A Ru_Al center in α-Al2O3 (charge +1, spin 1, about C1 symmetry, nucleus: Ru with 6 O at 1.93 to 1.99 Å, part of the defect and with the most spin) was studied in r2SCAN on HSE06 geometries (remark: not checked against measurements), where its ¹⁰¹Ru quadrupole coupling constant CQ equals 233 MHz.